{"formula": "EtSH adsorbed on Ge(111), with one Cl on each top Ge atom", "case": "intact molecule, surface coverage 0.80 nm^-2", "xc": "r²SCAN+rVV10", "shortest nonbonded distance from adsorbate S to surface Cl [Å]": 3.48}